Computed values

HISS run on Hf3Zn2 (P4/mmm, #123), (101) face, 12.7 Å thick layer finished: density of states within about 0.2 eV of the Fermi level = 0.583 states/eV per atom
HSE06 run on LuPb2 (I4/mmm), (001) surface, 11.0 Å film finished: work function = 4.35 eV
r2SCAN run on Zr2TiMo3N6 (P312, #149), neutral Zr-on-Mo antisite (site 1 of 3), 36-atom supercell, elemental reference states finished: formation energy = -2.19 eV
PBE0 run on In7PAs4Sb2 (P1, #1), neutral P-on-As antisite (site 4 of 4), supercell of 28 atoms (remark: doubtful) finished: calculated widest gap near the Fermi level = 0.204 eV, calculated gap between filled and empty levels = 0.204 eV